Calculations on Ag2CuAu9 in C2/m with r2SCAN yield an average DOS within approximately ±0.4 eV of the Fermi level of 0.260 states/eV per atom.

Calculations on Si$_2$CN$_4$ in Aea2, orthorhombic (uniaxial [010] strain of -1%) with WC yield a conduction-band effective mass of 0.95 mₑ.

With PET-OMat-S (machine-learned potential), we obtain for Zr$_3$Nb$_2$Se$_{10}$ in C2/m, monoclinic (remark: doubtful: it includes the strain energy of another functional's geometry) a formation enthalpy of -1.11 eV per atom.

With PBEsol, we obtain for Ti2MnFeNi2Al2 in P-4m2 a crystal density of 6.438 g cm⁻³, a nearest-neighbor distance averaged over all atoms of 2.510 Å, an a of 4.099 Å, a lattice constant c of 5.801 Å and an avg. NN distance at the Ni site (8 neighbors) of 2.511 Å.